Relaxed structures from a DFT study of the reaction SiH3CH3(g) → SiH3* + CH3* (dissociative adsorption; SiH3 goes to the Sn atom and CH3 to the Ge atom) at the two atoms of one dimer (bare Ge and bare Sn) on otherwise H-covered Ge(001)-2×1

They can include metastable forms and reference structures, such as a clean host or a free molecule. Learned potentials proposed many of the starting structures, and made any amorphous part.

A slab (CGe111H52SiSn), relaxed in r2SCAN+rVV10 with the first 64 atoms held:
166
Lattice="16.001 0 0 0 16.001 0 0 0 27.5" pbc="T T F"
H 2 0.829 6
H 6 0.829 6
H 10.001 0.829 6
H 14.001 0.829 6
H 2 3.171 6
H 6 3.171 6
H 10.001 3.171 6
H 14.001 3.171 6
H 2 4.829 6
H 6 4.829 6
H 10.001 4.829 6
H 14.001 4.829 6
H 2 7.171 6
H 6 7.171 6
H 10.001 7.171 6
H 14.001 7.171 6
H 2 8.83 6
H 6 8.83 6
H 10.001 8.83 6
H 14.001 8.83 6
H 2 11.172 6
H 6 11.172 6
H 10.001 11.172 6
H 14.001 11.172 6
H 2 12.83 6
H 6 12.83 6
H 10.001 12.83 6
H 14.001 12.83 6
H 2 15.172 6
H 6 15.172 6
H 10.001 15.172 6
H 14.001 15.172 6
Ge 2 2 7
Ge 6 2 7
Ge 10.001 2 7
Ge 14.001 2 7
Ge 2 6 7
Ge 6 6 7
Ge 10.001 6 7
Ge 14.001 6 7
Ge 2 10.001 7
Ge 6 10.001 7
Ge 10.001 10.001 7
Ge 14.001 10.001 7
Ge 2 14.001 7
Ge 6 14.001 7
Ge 10.001 14.001 7
Ge 14.001 14.001 7
Ge 0 2 8.414
Ge 4 2 8.414
Ge 8.001 2 8.414
Ge 12.001 2 8.414
Ge 0 6 8.414
Ge 4 6 8.414
Ge 8.001 6 8.414
Ge 12.001 6 8.414
Ge 0 10.001 8.414
Ge 4 10.001 8.414
Ge 8.001 10.001 8.414
Ge 12.001 10.001 8.414
Ge 0 14.001 8.414
Ge 4 14.001 8.414
Ge 8.001 14.001 8.414
Ge 12.001 14.001 8.414
Ge 4.032 0 9.823
Ge 7.967 0 9.82
Ge 12.034 0 9.82
Ge 15.971 0 9.819
Ge 4.03 4 9.821
Ge 7.974 4.003 9.828
Ge 12.029 4 9.822
Ge 15.968 3.999 9.819
Ge 4.029 8.001 9.822
Ge 7.976 8.001 9.825
Ge 12.038 8.001 9.823
Ge 15.963 8.001 9.823
Ge 4.029 12.001 9.821
Ge 7.973 11.997 9.829
Ge 12.026 11.999 9.825
Ge 15.967 12.002 9.819
Ge 2 0.001 11.148
Ge 9.999 0 11.141
Ge 1.998 3.999 11.145
Ge 1.997 8.001 11.146
Ge 1.998 12.003 11.146
Ge 10.004 4.007 11.163
Ge 10.008 8 11.154
Ge 9.999 11.987 11.17
Ge 6.001 0.001 11.322
Ge 14.005 0.001 11.314
Ge 5.998 3.997 11.318
Ge 14 3.999 11.312
Ge 6.001 8.001 11.315
Ge 14.002 8 11.329
Ge 5.997 12.005 11.319
Ge 14 12.002 11.312
Ge 1.998 2.001 12.512
Ge 10.003 1.996 12.51
Ge 1.994 5.999 12.507
Ge 10.049 6.015 12.536
Ge 1.992 10.002 12.508
Ge 10.042 9.977 12.55
Ge 1.998 14.002 12.511
Ge 10.003 14.005 12.508
Ge 6.001 2.001 12.786
Ge 13.998 1.998 12.773
Ge 5.986 6.003 12.775
Ge 13.977 5.986 12.778
Ge 5.984 9.999 12.777
Ge 13.976 10.015 12.776
Ge 6.001 14.002 12.786
Ge 13.998 14.004 12.77
Ge 0.098 5.991 14.048
Ge 0.095 10.01 14.048
Ge 0.113 2.001 14.067
Ge 3.88 2.001 14.072
Ge 8.122 2 14.072
Ge 11.886 1.991 14.065
Ge 3.87 6 14.074
Ge 8.112 5.972 14.053
Ge 11.91 6.067 14.134
Ge 11.911 9.933 14.137
Ge 3.868 10.001 14.079
Ge 8.1 10.026 14.077
Ge 0.112 14.004 14.066
Ge 3.879 14.003 14.071
Ge 8.123 14.006 14.069
Ge 11.887 14.013 14.063
Ge 8.976 7.993 15.139
Ge 0.747 0.001 15.329
Ge 3.242 0.001 15.333
Ge 8.761 0.002 15.335
Ge 11.257 0.001 15.328
Ge 0.742 4.004 15.326
Ge 3.238 3.999 15.333
Ge 8.793 3.994 15.328
Ge 11.29 4.005 15.301
Ge 0.7 8.001 15.301
Ge 3.187 7.997 15.318
Ge 0.736 11.999 15.324
Ge 3.231 12.006 15.332
Ge 8.799 12.016 15.328
Ge 11.296 11.998 15.298
Sn 11.599 8 16
H 6.013 7.037 16.429
H 5.997 10.1 16.614
H 0.179 8 16.749
H 0.212 -0.001 16.772
H 3.778 0 16.775
H 8.223 -0.001 16.777
H 11.792 0 16.771
H 0.206 4.006 16.769
H 3.776 4.007 16.776
H 8.234 4.019 16.764
H 11.788 3.968 16.758
H 3.658 7.987 16.786
H 0.204 11.996 16.768
H 3.765 12.006 16.777
H 8.253 12.013 16.769
H 11.789 12.037 16.757
H 8.191 7.969 16.874
Si 6.742 7.881 17.399
C 6.104 9.611 17.585
H 5.123 9.601 18.065
H 6.782 10.208 18.197
H 6.91 7.17 18.689

A slab (CGe111H52SiSn), relaxed in r2SCAN+rVV10 with the first 64 atoms held:
166
Lattice="16.001 0 0 0 16.001 0 0 0 27.5" pbc="T T F"
H 2 0.829 6
H 6 0.829 6
H 10.001 0.829 6
H 14.001 0.829 6
H 2 3.171 6
H 6 3.171 6
H 10.001 3.171 6
H 14.001 3.171 6
H 2 4.829 6
H 6 4.829 6
H 10.001 4.829 6
H 14.001 4.829 6
H 2 7.171 6
H 6 7.171 6
H 10.001 7.171 6
H 14.001 7.171 6
H 2 8.83 6
H 6 8.83 6
H 10.001 8.83 6
H 14.001 8.83 6
H 2 11.172 6
H 6 11.172 6
H 10.001 11.172 6
H 14.001 11.172 6
H 2 12.83 6
H 6 12.83 6
H 10.001 12.83 6
H 14.001 12.83 6
H 2 15.172 6
H 6 15.172 6
H 10.001 15.172 6
H 14.001 15.172 6
Ge 2 2 7
Ge 6 2 7
Ge 10.001 2 7
Ge 14.001 2 7
Ge 2 6 7
Ge 6 6 7
Ge 10.001 6 7
Ge 14.001 6 7
Ge 2 10.001 7
Ge 6 10.001 7
Ge 10.001 10.001 7
Ge 14.001 10.001 7
Ge 2 14.001 7
Ge 6 14.001 7
Ge 10.001 14.001 7
Ge 14.001 14.001 7
Ge 0 2 8.414
Ge 4 2 8.414
Ge 8.001 2 8.414
Ge 12.001 2 8.414
Ge 0 6 8.414
Ge 4 6 8.414
Ge 8.001 6 8.414
Ge 12.001 6 8.414
Ge 0 10.001 8.414
Ge 4 10.001 8.414
Ge 8.001 10.001 8.414
Ge 12.001 10.001 8.414
Ge 0 14.001 8.414
Ge 4 14.001 8.414
Ge 8.001 14.001 8.414
Ge 12.001 14.001 8.414
Ge 4.031 0 9.822
Ge 7.968 0 9.82
Ge 12.035 0 9.82
Ge 15.97 0 9.82
Ge 4.027 3.999 9.819
Ge 7.975 4.002 9.826
Ge 12.031 4.002 9.825
Ge 15.967 4 9.821
Ge 4.027 8.001 9.82
Ge 7.977 8.001 9.823
Ge 12.04 8.001 9.825
Ge 15.963 8.001 9.824
Ge 4.026 12.002 9.819
Ge 7.974 11.998 9.826
Ge 12.03 11.998 9.827
Ge 15.966 12.002 9.821
Ge 2 0 11.148
Ge 10.001 0.001 11.14
Ge 1.997 4 11.147
Ge 1.997 8.001 11.147
Ge 1.997 12.001 11.147
Ge 10.003 4.009 11.164
Ge 10.008 8 11.154
Ge 10.001 11.989 11.167
Ge 6 0.001 11.318
Ge 14.005 0 11.317
Ge 5.997 3.992 11.31
Ge 14.002 4.004 11.321
Ge 6.001 8.001 11.309
Ge 14.002 8.001 11.335
Ge 5.996 12.009 11.31
Ge 14.002 11.997 11.321
Ge 1.998 2 12.511
Ge 10.004 1.996 12.509
Ge 1.996 6 12.51
Ge 10.045 6.017 12.54
Ge 1.995 10.001 12.509
Ge 10.043 9.98 12.547
Ge 1.998 14.001 12.511
Ge 10.005 14.006 12.506
Ge 6 2 12.782
Ge 14 1.999 12.776
Ge 5.982 5.996 12.761
Ge 13.982 5.993 12.793
Ge 5.981 10.005 12.761
Ge 13.982 10.009 12.793
Ge 5.999 14.003 12.78
Ge 14 14.003 12.776
Ge 8.097 5.962 14.047
Ge 0.116 2.001 14.07
Ge 3.882 1.999 14.069
Ge 8.121 1.998 14.067
Ge 11.885 1.991 14.067
Ge 0.111 6 14.065
Ge 3.878 5.998 14.069
Ge 11.903 6.065 14.142
Ge 11.904 9.933 14.145
Ge 0.11 10.002 14.065
Ge 3.877 10.003 14.068
Ge 8.09 10.038 14.057
Ge 0.116 14.001 14.07
Ge 3.882 14.003 14.069
Ge 8.121 14.009 14.062
Ge 11.886 14.012 14.066
Ge 8.927 7.998 15.124
Ge 0.751 0 15.33
Ge 3.247 0.001 15.331
Ge 8.757 0.001 15.332
Ge 11.253 0 15.33
Ge 0.75 4.003 15.329
Ge 3.246 3.998 15.33
Ge 8.787 3.99 15.326
Ge 11.284 4.003 15.305
Ge 0.748 8.001 15.326
Ge 3.246 8.001 15.326
Ge 0.75 11.999 15.329
Ge 3.245 12.003 15.329
Ge 8.786 12.018 15.321
Ge 11.284 11.999 15.302
Sn 11.552 7.997 16
H 7.742 7.994 16.626
H 0.219 -0.001 16.774
H 3.784 0.001 16.773
H 11.786 0 16.774
H 0.22 4 16.773
H 3.785 4.002 16.772
H 8.224 4.007 16.76
H 11.776 3.968 16.764
H 0.219 8 16.772
H 3.79 8.002 16.768
H 0.22 12 16.773
H 3.785 12 16.771
H 8.224 12.017 16.756
H 11.773 12.036 16.764
H 8.216 15.998 16.773
Si 7.981 7.825 18.14
H 8.864 6.648 18.288
H 9.636 9.64 18.353
H 6.617 7.524 18.639
H 7.992 10.235 18.635
C 8.675 9.404 18.814
H 8.829 9.313 19.892

A slab (CGe111H52SiSn), relaxed in r2SCAN+rVV10 with the first 64 atoms held:
166
Lattice="16.001 0 0 0 16.001 0 0 0 27.5" pbc="T T F"
H 2 0.829 6
H 6 0.829 6
H 10.001 0.829 6
H 14.001 0.829 6
H 2 3.171 6
H 6 3.171 6
H 10.001 3.171 6
H 14.001 3.171 6
H 2 4.829 6
H 6 4.829 6
H 10.001 4.829 6
H 14.001 4.829 6
H 2 7.171 6
H 6 7.171 6
H 10.001 7.171 6
H 14.001 7.171 6
H 2 8.83 6
H 6 8.83 6
H 10.001 8.83 6
H 14.001 8.83 6
H 2 11.172 6
H 6 11.172 6
H 10.001 11.172 6
H 14.001 11.172 6
H 2 12.83 6
H 6 12.83 6
H 10.001 12.83 6
H 14.001 12.83 6
H 2 15.172 6
H 6 15.172 6
H 10.001 15.172 6
H 14.001 15.172 6
Ge 2 2 7
Ge 6 2 7
Ge 10.001 2 7
Ge 14.001 2 7
Ge 2 6 7
Ge 6 6 7
Ge 10.001 6 7
Ge 14.001 6 7
Ge 2 10.001 7
Ge 6 10.001 7
Ge 10.001 10.001 7
Ge 14.001 10.001 7
Ge 2 14.001 7
Ge 6 14.001 7
Ge 10.001 14.001 7
Ge 14.001 14.001 7
Ge 0 2 8.414
Ge 4 2 8.414
Ge 8.001 2 8.414
Ge 12.001 2 8.414
Ge 0 6 8.414
Ge 4 6 8.414
Ge 8.001 6 8.414
Ge 12.001 6 8.414
Ge 0 10.001 8.414
Ge 4 10.001 8.414
Ge 8.001 10.001 8.414
Ge 12.001 10.001 8.414
Ge 0 14.001 8.414
Ge 4 14.001 8.414
Ge 8.001 14.001 8.414
Ge 12.001 14.001 8.414
Ge 4.032 0 9.823
Ge 7.967 0 9.82
Ge 12.034 0 9.819
Ge 15.971 0 9.819
Ge 4.03 4 9.822
Ge 7.973 4.004 9.829
Ge 12.029 4 9.821
Ge 15.967 3.999 9.819
Ge 4.029 8.001 9.822
Ge 7.976 8.001 9.826
Ge 12.038 8.001 9.823
Ge 15.963 8.001 9.823
Ge 4.03 12.001 9.822
Ge 7.973 11.997 9.83
Ge 12.028 12 9.823
Ge 15.969 12.002 9.82
Ge 2 0 11.148
Ge 10 0.001 11.141
Ge 1.997 3.998 11.145
Ge 1.997 8.001 11.147
Ge 1.999 12 11.149
Ge 10.004 4.007 11.163
Ge 10.008 8 11.153
Ge 10.002 11.991 11.166
Ge 6 0.001 11.322
Ge 14.005 0.002 11.312
Ge 5.998 3.998 11.321
Ge 13.999 3.999 11.312
Ge 6 8 11.317
Ge 14.001 8 11.329
Ge 5.997 12.003 11.322
Ge 14 12.003 11.311
Ge 1.997 2 12.512
Ge 10.003 1.996 12.51
Ge 1.989 5.998 12.506
Ge 10.051 6.015 12.535
Ge 1.995 10 12.514
Ge 10.047 9.981 12.543
Ge 1.997 14.001 12.511
Ge 10.005 14.007 12.507
Ge 6.001 2.001 12.787
Ge 13.998 1.998 12.772
Ge 5.986 6.004 12.779
Ge 13.973 5.985 12.777
Ge 5.984 9.996 12.783
Ge 13.975 10.015 12.774
Ge 6.001 14.001 12.787
Ge 13.999 14.005 12.769
Ge 0.093 5.99 14.047
Ge 0.093 10.011 14.048
Ge 0.111 2 14.067
Ge 3.879 2 14.072
Ge 8.122 2 14.073
Ge 11.886 1.992 14.065
Ge 3.863 5.998 14.075
Ge 8.117 5.972 14.052
Ge 11.908 6.068 14.136
Ge 11.912 9.933 14.136
Ge 3.868 9.998 14.091
Ge 8.11 10.027 14.066
Ge 0.111 14.004 14.065
Ge 3.879 14.003 14.071
Ge 8.124 14.006 14.068
Ge 11.889 14.014 14.061
Ge 8.982 7.996 15.146
Ge 0.746 0.001 15.329
Ge 3.241 0.001 15.333
Ge 8.762 0.001 15.335
Ge 11.257 0.001 15.328
Ge 0.738 4.003 15.326
Ge 3.234 3.997 15.334
Ge 8.793 3.993 15.329
Ge 11.291 4.005 15.301
Ge 0.683 8 15.304
Ge 3.168 7.992 15.324
Ge 0.733 12 15.324
Ge 3.228 12.009 15.334
Ge 8.805 12.016 15.323
Ge 11.3 11.999 15.295
H 5.971 7.66 15.749
Sn 11.607 8.002 16.007
H 0.156 7.998 16.75
H 0.21 -0.002 16.772
H 3.776 0 16.776
H 11.793 -0.001 16.771
H 0.202 4.005 16.768
H 3.77 4.004 16.777
H 8.236 4.014 16.765
H 11.788 3.969 16.758
H 3.647 7.97 16.793
H 8.098 8.006 16.827
H 6.223 10.469 16.831
H 0.199 11.998 16.767
H 3.756 12.016 16.782
H 8.265 12.012 16.766
H 11.79 12.038 16.755
H 8.223 15.998 16.777
Si 6.561 8.039 17.046
C 6.121 9.74 17.637
H 5.084 9.755 17.979
H 6.358 6.967 18.051
H 6.764 10.048 18.462

A slab (CGe111H52SiSn), relaxed in r2SCAN+rVV10 with the first 64 atoms held:
166
Lattice="16.001 0 0 0 16.001 0 0 0 27.5" pbc="T T F"
H 2 0.829 6
H 6 0.829 6
H 10.001 0.829 6
H 14.001 0.829 6
H 2 3.171 6
H 6 3.171 6
H 10.001 3.171 6
H 14.001 3.171 6
H 2 4.829 6
H 6 4.829 6
H 10.001 4.829 6
H 14.001 4.829 6
H 2 7.171 6
H 6 7.171 6
H 10.001 7.171 6
H 14.001 7.171 6
H 2 8.83 6
H 6 8.83 6
H 10.001 8.83 6
H 14.001 8.83 6
H 2 11.172 6
H 6 11.172 6
H 10.001 11.172 6
H 14.001 11.172 6
H 2 12.83 6
H 6 12.83 6
H 10.001 12.83 6
H 14.001 12.83 6
H 2 15.172 6
H 6 15.172 6
H 10.001 15.172 6
H 14.001 15.172 6
Ge 2 2 7
Ge 6 2 7
Ge 10.001 2 7
Ge 14.001 2 7
Ge 2 6 7
Ge 6 6 7
Ge 10.001 6 7
Ge 14.001 6 7
Ge 2 10.001 7
Ge 6 10.001 7
Ge 10.001 10.001 7
Ge 14.001 10.001 7
Ge 2 14.001 7
Ge 6 14.001 7
Ge 10.001 14.001 7
Ge 14.001 14.001 7
Ge 0 2 8.414
Ge 4 2 8.414
Ge 8.001 2 8.414
Ge 12.001 2 8.414
Ge 0 6 8.414
Ge 4 6 8.414
Ge 8.001 6 8.414
Ge 12.001 6 8.414
Ge 0 10.001 8.414
Ge 4 10.001 8.414
Ge 8.001 10.001 8.414
Ge 12.001 10.001 8.414
Ge 0 14.001 8.414
Ge 4 14.001 8.414
Ge 8.001 14.001 8.414
Ge 12.001 14.001 8.414
Ge 4.03 0 9.822
Ge 7.966 0 9.819
Ge 12.032 0 9.822
Ge 15.97 0 9.821
Ge 4.029 3.999 9.82
Ge 7.97 4.001 9.823
Ge 12.027 4.001 9.825
Ge 15.971 3.998 9.819
Ge 4.034 8 9.823
Ge 7.974 8.001 9.828
Ge 12.033 8 9.825
Ge 15.968 8.001 9.825
Ge 4.03 12.002 9.82
Ge 7.971 12 9.823
Ge 12.027 11.999 9.826
Ge 15.972 12.002 9.82
Ge 1.999 0 11.149
Ge 9.996 0 11.143
Ge 1.999 3.999 11.149
Ge 2.001 8.001 11.149
Ge 2 12.001 11.149
Ge 9.997 4.01 11.16
Ge 10.007 8.001 11.162
Ge 9.997 11.99 11.161
Ge 5.998 0 11.318
Ge 14.002 0 11.318
Ge 5.997 3.997 11.314
Ge 14.004 3.994 11.313
Ge 6.002 8.001 11.323
Ge 13.999 8 11.327
Ge 5.998 12.004 11.314
Ge 14.004 12.005 11.313
Ge 1.999 2 12.513
Ge 9.997 1.998 12.508
Ge 2.001 6 12.512
Ge 10.004 6.008 12.538
Ge 2.003 10.001 12.513
Ge 10.005 9.992 12.54
Ge 1.999 14.001 12.513
Ge 9.996 14.003 12.508
Ge 5.998 1.999 12.78
Ge 14.001 1.997 12.781
Ge 6.001 5.992 12.776
Ge 14.009 5.987 12.777
Ge 6.002 10.009 12.777
Ge 14.011 10.013 12.778
Ge 5.998 14.001 12.78
Ge 14.001 14.003 12.78
Ge 0.117 1.999 14.074
Ge 3.882 1.999 14.072
Ge 8.116 1.998 14.069
Ge 11.88 1.979 14.065
Ge 11.906 5.944 14.075
Ge 0.121 5.997 14.072
Ge 3.886 5.996 14.068
Ge 8.107 6.008 14.082
Ge 0.122 10.004 14.072
Ge 3.886 10.003 14.07
Ge 8.107 9.993 14.082
Ge 11.909 10.057 14.079
Ge 0.117 14.001 14.073
Ge 3.882 14.001 14.072
Ge 8.115 14.003 14.07
Ge 11.879 14.021 14.064
Ge 0.752 -0.001 15.334
Ge 3.247 -0.001 15.334
Ge 8.748 0.001 15.333
Ge 11.242 -0.001 15.333
Ge 0.754 3.999 15.335
Ge 3.25 3.999 15.333
Ge 8.75 3.997 15.329
Ge 11.248 3.962 15.327
Ge 0.753 8 15.329
Ge 3.25 7.999 15.325
Ge 0.754 12.002 15.335
Ge 3.249 12.001 15.334
Ge 8.751 12.003 15.33
Ge 11.249 12.04 15.328
Ge 8.595 8 15.419
Sn 11.271 7.999 15.567
H 0.217 -0.001 16.777
H 3.784 0 16.776
H 8.211 0.001 16.775
H 11.784 -0.001 16.772
H 0.218 4 16.777
H 3.788 4.001 16.775
H 8.22 3.982 16.776
H 11.784 3.971 16.77
H 0.224 8.001 16.774
H 3.783 7.999 16.77
H 0.216 12 16.777
H 3.787 12.002 16.776
H 8.223 12.015 16.777
H 11.785 12.038 16.771
H 6.618 7.996 17.026
C 7.699 7.995 17.172
H 7.986 7.104 17.728
H 7.986 8.883 17.735
H 13.686 7.785 17.928
Si 12.213 7.972 17.963
H 11.903 9.253 18.648
H 11.603 6.859 18.733

A slab (CGe111H52SiSn), relaxed in r2SCAN+rVV10 with the first 64 atoms held:
166
Lattice="16.001 0 0 0 16.001 0 0 0 27.5" pbc="T T F"
H 2 0.829 6
H 6 0.829 6
H 10.001 0.829 6
H 14.001 0.829 6
H 2 3.171 6
H 6 3.171 6
H 10.001 3.171 6
H 14.001 3.171 6
H 2 4.829 6
H 6 4.829 6
H 10.001 4.829 6
H 14.001 4.829 6
H 2 7.171 6
H 6 7.171 6
H 10.001 7.171 6
H 14.001 7.171 6
H 2 8.83 6
H 6 8.83 6
H 10.001 8.83 6
H 14.001 8.83 6
H 2 11.172 6
H 6 11.172 6
H 10.001 11.172 6
H 14.001 11.172 6
H 2 12.83 6
H 6 12.83 6
H 10.001 12.83 6
H 14.001 12.83 6
H 2 15.172 6
H 6 15.172 6
H 10.001 15.172 6
H 14.001 15.172 6
Ge 2 2 7
Ge 6 2 7
Ge 10.001 2 7
Ge 14.001 2 7
Ge 2 6 7
Ge 6 6 7
Ge 10.001 6 7
Ge 14.001 6 7
Ge 2 10.001 7
Ge 6 10.001 7
Ge 10.001 10.001 7
Ge 14.001 10.001 7
Ge 2 14.001 7
Ge 6 14.001 7
Ge 10.001 14.001 7
Ge 14.001 14.001 7
Ge 0 2 8.414
Ge 4 2 8.414
Ge 8.001 2 8.414
Ge 12.001 2 8.414
Ge 0 6 8.414
Ge 4 6 8.414
Ge 8.001 6 8.414
Ge 12.001 6 8.414
Ge 0 10.001 8.414
Ge 4 10.001 8.414
Ge 8.001 10.001 8.414
Ge 12.001 10.001 8.414
Ge 0 14.001 8.414
Ge 4 14.001 8.414
Ge 8.001 14.001 8.414
Ge 12.001 14.001 8.414
Ge 4.03 0 9.821
Ge 7.965 0 9.819
Ge 12.032 0 9.821
Ge 15.97 0 9.821
Ge 4.031 3.999 9.82
Ge 7.971 4.001 9.824
Ge 12.027 4.001 9.824
Ge 15.973 3.998 9.818
Ge 4.034 8 9.823
Ge 7.975 8.001 9.829
Ge 12.032 8 9.824
Ge 15.968 8.001 9.825
Ge 4.031 12.002 9.82
Ge 7.971 12 9.824
Ge 12.028 12 9.824
Ge 15.973 12.003 9.818
Ge 1.999 0 11.149
Ge 9.996 0 11.141
Ge 2.001 4 11.148
Ge 2.001 8.001 11.148
Ge 2.001 12.001 11.148
Ge 9.998 4.01 11.159
Ge 10.007 8.001 11.163
Ge 9.998 11.992 11.159
Ge 5.998 0 11.318
Ge 14.002 0 11.317
Ge 5.998 3.999 11.317
Ge 14.004 3.992 11.308
Ge 6.001 8.001 11.324
Ge 13.997 8 11.326
Ge 5.998 12.002 11.316
Ge 14.005 12.009 11.308
Ge 1.999 2 12.511
Ge 9.996 1.998 12.505
Ge 2.002 6 12.511
Ge 10.009 6.007 12.539
Ge 2.003 10.001 12.511
Ge 10.01 9.995 12.538
Ge 1.999 14.001 12.512
Ge 9.996 14.004 12.505
Ge 5.998 2 12.779
Ge 14.001 1.998 12.778
Ge 5.998 5.995 12.781
Ge 14.008 5.983 12.77
Ge 5.998 10.006 12.781
Ge 14.008 10.017 12.77
Ge 5.998 14.001 12.779
Ge 14.001 14.003 12.778
Ge 0.116 1.999 14.07
Ge 3.881 2 14.071
Ge 8.115 1.999 14.067
Ge 11.879 1.978 14.061
Ge 11.912 5.938 14.078
Ge 0.117 5.994 14.064
Ge 3.882 6 14.073
Ge 8.107 6.006 14.081
Ge 0.117 10.007 14.064
Ge 3.882 10.001 14.074
Ge 8.109 9.996 14.078
Ge 11.913 10.062 14.077
Ge 0.116 14.002 14.071
Ge 3.881 14.001 14.071
Ge 8.115 14.003 14.066
Ge 11.879 14.023 14.061
Ge 0.752 0 15.332
Ge 3.247 0 15.331
Ge 8.748 0 15.33
Ge 11.242 0 15.33
Ge 0.752 3.999 15.332
Ge 3.247 3.999 15.333
Ge 8.75 3.996 15.331
Ge 11.247 3.956 15.326
Ge 0.741 8 15.318
Ge 3.235 8 15.329
Ge 0.752 12.002 15.332
Ge 3.247 12.002 15.333
Ge 8.75 12.005 15.33
Ge 11.247 12.044 15.325
Ge 8.606 8.002 15.412
Sn 11.278 8 15.553
H 0.216 -0.001 16.774
H 3.782 0.001 16.774
H 8.211 -0.001 16.772
H 11.785 0 16.769
H 0.214 4.002 16.773
H 3.782 3.999 16.776
H 8.222 3.98 16.777
H 11.783 3.96 16.769
H 0.206 8 16.763
H 3.741 8 16.781
H 0.214 11.998 16.773
H 3.782 12.003 16.776
H 8.222 12.019 16.776
H 11.782 12.042 16.769
H 6.135 8.089 17.475
H 13.12 7.941 17.558
Si 7.616 8.02 17.566
C 12.033 8.009 17.581
H 11.623 7.157 18.121
H 11.734 8.935 18.07
H 7.996 6.788 18.305
H 8.105 9.2 18.325

A slab (CGe111H52SiSn), relaxed in r2SCAN+rVV10 with the first 64 atoms held:
166
Lattice="16.001 0 0 0 16.001 0 0 0 27.5" pbc="T T F"
H 2 0.829 6
H 6 0.829 6
H 10.001 0.829 6
H 14.001 0.829 6
H 2 3.171 6
H 6 3.171 6
H 10.001 3.171 6
H 14.001 3.171 6
H 2 4.829 6
H 6 4.829 6
H 10.001 4.829 6
H 14.001 4.829 6
H 2 7.171 6
H 6 7.171 6
H 10.001 7.171 6
H 14.001 7.171 6
H 2 8.83 6
H 6 8.83 6
H 10.001 8.83 6
H 14.001 8.83 6
H 2 11.172 6
H 6 11.172 6
H 10.001 11.172 6
H 14.001 11.172 6
H 2 12.83 6
H 6 12.83 6
H 10.001 12.83 6
H 14.001 12.83 6
H 2 15.172 6
H 6 15.172 6
H 10.001 15.172 6
H 14.001 15.172 6
Ge 2 2 7
Ge 6 2 7
Ge 10.001 2 7
Ge 14.001 2 7
Ge 2 6 7
Ge 6 6 7
Ge 10.001 6 7
Ge 14.001 6 7
Ge 2 10.001 7
Ge 6 10.001 7
Ge 10.001 10.001 7
Ge 14.001 10.001 7
Ge 2 14.001 7
Ge 6 14.001 7
Ge 10.001 14.001 7
Ge 14.001 14.001 7
Ge 0 2 8.414
Ge 4 2 8.414
Ge 8.001 2 8.414
Ge 12.001 2 8.414
Ge 0 6 8.414
Ge 4 6 8.414
Ge 8.001 6 8.414
Ge 12.001 6 8.414
Ge 0 10.001 8.414
Ge 4 10.001 8.414
Ge 8.001 10.001 8.414
Ge 12.001 10.001 8.414
Ge 0 14.001 8.414
Ge 4 14.001 8.414
Ge 8.001 14.001 8.414
Ge 12.001 14.001 8.414
Ge 4.031 0 9.822
Ge 7.966 0 9.819
Ge 12.032 0 9.821
Ge 15.97 0 9.821
Ge 4.03 3.999 9.82
Ge 7.971 4.001 9.823
Ge 12.027 4.001 9.825
Ge 15.972 3.999 9.819
Ge 4.034 8 9.823
Ge 7.974 8.001 9.828
Ge 12.033 8 9.825
Ge 15.968 8.001 9.825
Ge 4.03 12.002 9.82
Ge 7.97 12 9.823
Ge 12.027 12 9.825
Ge 15.972 12.003 9.819
Ge 2 0 11.148
Ge 9.997 0 11.142
Ge 2 3.999 11.148
Ge 2.002 8 11.148
Ge 2 12.001 11.148
Ge 9.997 4.011 11.161
Ge 10.007 8.001 11.161
Ge 9.997 11.991 11.159
Ge 5.999 0 11.318
Ge 14.003 0 11.317
Ge 5.998 3.997 11.314
Ge 14.004 3.995 11.312
Ge 6.002 8.001 11.323
Ge 13.999 8 11.327
Ge 5.997 12.004 11.314
Ge 14.004 12.006 11.312
Ge 2 2 12.511
Ge 9.997 1.998 12.506
Ge 2.003 6 12.511
Ge 10.005 6.01 12.54
Ge 2.003 10.001 12.511
Ge 10.004 9.993 12.536
Ge 1.999 14.001 12.512
Ge 9.997 14.003 12.506
Ge 5.999 1.999 12.778
Ge 14.002 1.998 12.779
Ge 6.002 5.992 12.776
Ge 14.012 5.987 12.776
Ge 6.002 10.009 12.777
Ge 14.011 10.014 12.775
Ge 5.999 14.001 12.779
Ge 14.001 14.003 12.779
Ge 0.118 1.999 14.071
Ge 3.883 1.999 14.069
Ge 8.116 1.998 14.068
Ge 11.88 1.979 14.062
Ge 11.911 5.942 14.076
Ge 0.123 5.996 14.07
Ge 3.887 5.998 14.068
Ge 8.106 6.008 14.083
Ge 0.121 10.004 14.069
Ge 3.886 10.003 14.068
Ge 8.107 9.993 14.081
Ge 11.909 10.059 14.072
Ge 0.117 14.001 14.071
Ge 3.882 14.001 14.07
Ge 8.116 14.003 14.067
Ge 11.88 14.021 14.062
Ge 0.753 0 15.332
Ge 3.248 0 15.332
Ge 8.749 0 15.331
Ge 11.243 0 15.33
Ge 0.757 3.998 15.332
Ge 3.251 3.999 15.33
Ge 8.752 3.997 15.329
Ge 11.249 3.96 15.326
Ge 0.751 8 15.327
Ge 3.247 8.001 15.326
Ge 0.753 12.001 15.333
Ge 3.248 12.001 15.332
Ge 8.752 12.005 15.327
Ge 11.249 12.04 15.325
Ge 8.6 8 15.417
Sn 11.275 8.002 15.56
H 0.218 0 16.775
H 3.784 0.001 16.774
H 8.212 -0.001 16.773
H 11.785 0.001 16.77
H 0.226 3.997 16.776
H 3.787 4 16.773
H 8.226 3.98 16.776
H 11.785 3.965 16.769
H 0.219 8 16.771
H 3.778 8.001 16.771
H 0.217 11.998 16.775
H 3.783 12.002 16.775
H 8.224 12.02 16.774
H 11.785 12.033 16.768
H 6.644 8.031 17.055
C 7.727 8.008 17.181
H 8.005 7.112 17.735
H 8.043 8.89 17.738
Si 12.119 8.046 17.99
H 13.6 8.146 18.037
H 11.693 6.807 18.691
H 11.532 9.214 18.696
